When the etch step *IrF4 + *F → IrF5(g) (the Ir is an adatom, and takes F from the terrace) on Ir(111) with 1.0 F per nm² on its terrace (1.02 nm² cell) is calculated with rev-vdW-DF2//r²SCAN+rVV10 (remark: not checked against measurements), the ΔE$_r$ to the lowest-energy adsorbed product found is 0.16 eV.
We ran PBEsol ΔSCF on r²SCAN+rVV10 geometries on a surface Hf atom (bonded to 6 O, and to Cl of the adsorbate; 1.1 Å below the adsorbate-free surface's top heavy atom) beside reacted TiCl4 (split into Cl3Ti (on Hf and O) and Cl (on Hf)) on HfO$_2$(001) (monoclinic, clean surface) (coverage 0.95 per nm²) (remark: its lab check passed, but had no case like this; the surface is metastable, as it has a lower form; its calibration, in a metal, may not carry over; other products may be lower; less sure for a transition metal in a compound) and found that its Hf 4f7/2 binding energy (referenced to the vacuum level of the adsorbate-free surface, calibrated to one measured line) is 21.63 eV.
We ran scalar-relativistic r²SCAN on the isolated neutral Ca–Ta diatomic system (lowest electronic state found, relative to the separate atoms) (remark: not checked against measurements; lacks spin-orbit coupling, which matters here) and found that its interatomic potential at 1 Å is 140.2 eV, its interatomic potential at 1.1 Å is 89.93 eV, its interatomic potential at 1.2 Å is 58.51 eV, its interatomic potential at 1.3 Å is 38.37 eV, its interatomic potential at 1.4 Å is 25.01 eV and its interatomic potential at 1.5 Å is 16.07 eV.
When the reaction SiH3(NiPr2) → SiH2(NiPr2)* + H* (SiH3(NiPr2) = (diisopropylamino)silane) at a full inhibitor layer of (dimethylamino)trimethylsilane (bound by SiMe3(NMe2) → SiC5H14N* + ½ H2; 2.0 per nm²) on clean (110) surface of tungsten (1.48 nm² cell, gas at 10 Pa) is calculated with transition-state theory on rev-vdW-DF2//r²SCAN+rVV10 (remark: not checked against measurements; an unconfirmed saddle; other bonds change too; the inhibitors move aside, over an unknown barrier; with estimated vibrations), the common logarithm of the net per-site reaction rate in s⁻¹ at 150 °C, competition from other reactions ignored is 4.3, the common logarithm of the net per-site reaction rate in s⁻¹ at 250 °C, competition from other reactions ignored is 4.3 and the common logarithm of the net per-site reaction rate in s⁻¹ at 350 °C, competition from other reactions ignored is 4.3.